Crystal  Space group  Case  Functional  Remark  Direction-averaged surface stress (tensile positive) [N/m]
AlGaCo2  P4/mmm, tetragonal  (001) surface plane, terminated by half a layer of GaAl, with 2 Co beneath  r²SCAN  -  2.4
IrCo3Zr2  R-3m, rhombohedral  (10-11) surface plane, terminated by half a layer of Co, with Zr beneath  r²SCAN  -  3.9
Zn3Yb2Ge3  C2/m, monoclinic  (010) surface plane, Zn3Yb2Ge3-terminated, with Zn3Yb2Ge3 beneath  r²SCAN  -  1.0
Nb3Sc2Ge4  Pnma, orthorhombic  (001) surface plane, Nb-terminated, with 2 Ge beneath  r²SCAN  -  1.2
AlZn2CuS4  I-42m, tetragonal  (101) surface plane, terminated by half a layer of Cu, with S beneath  r²SCAN  -  -0.3
Fe5Ga2B2  Cmce  (001) surface, ending in 2 Fe over B  r²SCAN  -  0.8
AlNi2Nd2  Immm, orthorhombic  (101) surface plane, terminated by half a layer of Ni, with Nd beneath  r²SCAN  -  0.8
CrSr3N3  P6_3/m, hexagonal  (0001) surface plane, CrSr3N3-terminated, with CrSr3N3 beneath  r²SCAN  -  1.3
ReTm6O12  R-3, rhombohedral  (0001) surface plane, terminated by 3 O, with 3 O and 3 Tm beneath  r²SCAN  4f levels left out  2.1
Bi3Sr  Pm-3m, cubic  (110) surface plane, terminated by half a layer of Bi, with SrBi beneath  r²SCAN+rVV10  -  0.5
IrRu2Nb  P4/mmm, tetragonal  (111) surface plane, IrRu2Nb-terminated, with IrRu2Nb beneath  r²SCAN  -  2.1
AlPt2Ti2Sb  I-42d, tetragonal  (001) surface plane, terminated by half a layer of Pt, with Ti2AlSb beneath  r²SCAN  -  1.8
In2GeTe  I-42d, tetragonal  (001) surface plane, terminated by half a layer of In, with GeTe beneath  r²SCAN+rVV10  -  0.4
CuZr6O  P-1, triclinic  (010) surface plane, terminated by half a layer of O, with Zr beneath  r²SCAN  -  2.0
C8H7CoN3O2S2  P-1  (011) surface, ending in S over C  r²SCAN+rVV10  -  0.2
NiAs-type cobalt monoselenide  P6_3/mmc, hexagonal  (10-10) surface plane, Se-terminated, with 2 Co beneath  r²SCAN  -  2.2
In2AuNi  P-3m1, trigonal  (10-11) surface plane, terminated by half a layer of Ni, with In beneath  r²SCAN  -  0.3
Ga5Sr6N  R-3c, rhombohedral  (0001) surface plane, terminated by half a layer of Ga, with 3 Sr beneath  r²SCAN  -  -0.2
L21 AlNi2Sc  -  (110) surface plane, AlNi2Sc-terminated, with AlNi2Sc beneath  r²SCAN  -  2.4
Zr4CN  Imma, orthorhombic  (011) surface plane, terminated by half a layer of N, with 4 Zr beneath  r²SCAN  -  0.3
InPdMg2  P4/mmm, tetragonal  (100) surface plane, terminated by half a layer of Mg, with PdIn beneath  r²SCAN  -  1.3
GaCu3La2  Fmmm, orthorhombic  (111) surface plane, CuGa-terminated, with 2 La beneath  r²SCAN  -  1.2
Ba3Ru2O7  I4/mmm  (101) surface, ending in half a plane of Ba over O, Ba and O  r²SCAN  -  1.9
AlFe6Ge  P4/mmm, tetragonal  (112) surface plane, AlFe6Ge-terminated, with AlFe6Ge beneath  r²SCAN  -  2.6